DFT results

Crystal & Symmetry & Theory & Remark & Formation energy [eV per atom] \\
\hline
SnPtS3Se & Cm & LDA & doubtful: it includes the strain energy of another functional's geometry & -0.5 \\